| Compound | Symmetry | System | Method | Remark | Result | experiment |
|---|---|---|---|---|---|---|
| hafnium titanium niobium oxide HfTi2NbO8 | Cmmm | - | CHGNet 0.3.0 (machine-learned potential) | - | polycrystalline shear modulus in the Voigt-Reuss-Hill approximation 64.77 GPa; E_VRH 173.6 GPa; νH 0.340; vL (polycrystal) 6.733 km/s; transverse acoustic velocity vT in polycrystalline form 3.315 km/s; θD from the mean sound velocity 489.2 K | - |
| CrZrCN | P4/mmm | - | GGA-PBEsol | - | volume 10.6 Å³ per atom | - |
| indium gallium aluminum oxide In2GaAlO6 | R3 | - | GGA-PBE | - | bulk modulus K 163 GPa | - |
| GaSb | R-3m | - | r²SCAN | - | calculated density 5.458 g cm⁻³; average nearest-neighbor distance 2.567 Å; a-axis lattice constant 4.346 Å; unit-cell parameter c 21.37 Å; ⟨d⟩ from the Sb site to its 4 NNs 2.711 Å | GaSb (F-43m): density 5.61 g/cm³ (300 K) |
| zinc titanium oxide ZnTiO3 | Pm-3m | P = 8 GPa | PBEsol+U | without LO-TO splitting | highest Γ-point phonon frequency 768 1/cm | - |
| Rb-Au-Ga compound RbAu4Ga6 | P-6m2 | - | GGA-PBEsol | - | D(E) averaged from about 0.4 eV below to about 0.4 eV above EF 0.307 states/eV per atom | - |
| SnGeN2 | P21/c | - | SevenNet-0 (machine-learned potential) | - | ΔEf 0.07 eV/atom | - |
| Sn3Si2GeSe12 | P2 | P = 2.5 GPa | PET-OMat-S (machine-learned potential) | - | volume 26.9 Å³ per atom | - |
| ordered NbS1.5Te0.5 | P3m1 | - | LDA | - | D(E) averaged from about 0.2 eV below to about 0.2 eV above EF 0.940 states/eV per atom | - |
| ordered Na0.5Li0.5Cl | P4/mmm | -4.5% biaxial strain parallel to (001), zero out-of-plane strain | B3LYP | - | calculated electronic band gap 7.61 eV | - |
| HfZrMo2N4 | Pmm2 | -2% biaxial strain in the (001) plane | SevenNet-0 (machine-learned potential) | - | volume 10.9 Å³ per atom | - |
| Ta3NbC4 | C2/m | +1% uniaxial strain along [001] | r²SCAN | - | calculated electronic band gap 0.00 eV | - |
| Si5C3Ge2 | I-4m2 | under biaxial strain of +1.5% in the (001) plane | r²SCAN | - | a-axis lattice constant 3.410 Å; unit-cell parameter c 24.35 Å; calculated density 3.772 g cm⁻³; average nearest-neighbor distance 2.043 Å; shortest center-to-vertex distance in the Ge coordination polyhedron 2.290 Å; maximum distance from Ge to its first-shell neighbors 2.291 Å | - |
| tin carbide SnC | F-43m | at the lattice parameters of TiC | GGA-PBEsol | - | directionally averaged hole effective mass (harmonic mean) 0.297 m0; polycrystalline shear modulus in the Voigt-Reuss-Hill approximation 81.99 GPa; E_VRH 226.7 GPa; elastic stiffness c11 377.2 GPa; elastic stiffness c12 293.2 GPa | - |
| Se | Pm-3m | +3.6% biaxial strain parallel to (001), zero out-of-plane strain | r²SCAN+D3(BJ) | doubtful | mean Fermi velocity ⟨vF⟩ 15.27 10⁵ m/s; E_strained − E_unstrained 29.55 meV atom⁻¹ | - |
| Zr-In compound ZrIn | Pm-3m | - | vdW-DF-cx | - | volume 21.9 Å³ per atom | - |